Crystal & Case & Method & Remark & Result \\
\hline
α-cristobalite SiO2(101) with 4.9 single silanols per nm² & band of the Si-O stretch of OH bonded to Si (mixed with the motion of the slab's own bonds; the lower in wavenumber of 2 such; one mode per cell) at the reacting site before the step O-HfCl3* + H2O2 → O-HfCl2(OOH)* + HCl (earlier: HfCl4 binds at O-H and loses Cl as HCl), 1.6 nm² cell & HSE06-D3(BJ) & - & mean length of the stretching bonds 1.627 Å \\
β-Si$_{3}$N$_{4}$(0001) covered with NH$_{2}$ (6.0 nm⁻²) and NH (6.0 nm⁻²) & band of the antisymmetric N-H stretch of weakly hydrogen-bonded NH2 bonded to Si (2 modes per cell) at the reacting site after the step N-H* + HfBr4 → N-HfBr3* + HBr, 1.5 nm² cell & rev-vdW-DF2 & the product may have lower forms & mean length of the stretching bonds 1.022 Å \\
Ru(0001) with no preadsorbed species & band of the C-C stretch of CH3 bonded to C (mixed with the skeletal bend at C bonded to two C and O; the 3rd highest in wavenumber of 3 such; 2 modes per cell) at the reacting site after the step Cu(acac)2 → Cu(acac)* + acac*, 1.0 nm² cell & r2SCAN+rVV10 & the product may have lower forms & mean length of the stretching bonds 1.505 Å; Cartesian force constant between the bond's two atoms (along the bond) 17.7 eV/Å²; share of the named motion in the band 35 % \\
otherwise H-saturated Si(110) surface & band of the antisymmetric Ge-H stretch of GeH3 bonded to Ge (2 modes per cell) at the reacting site after the step Ge2H6(g) → GeH3* + GeH3* (at two bonded surface atoms (bare Ge and bare Ge)), 1.3 nm² cell & r2SCAN+rVV10 & the product may have lower forms & mean length of the stretching bonds 1.532 Å; Cartesian force constant between the bond's two atoms (along the bond) 15.5 eV/Å² \\